First-principles data

Hartree-Fock run on Mg3ZnSeS2Te (Pmm2), Pmm2 order with 29% unlike pairs (remark: doubtful: it includes the strain energy of another functional's geometry) finished: total energy with respect to the Pmm2 configuration with 57% unlike-atom pairs = -3.668 meV atom⁻¹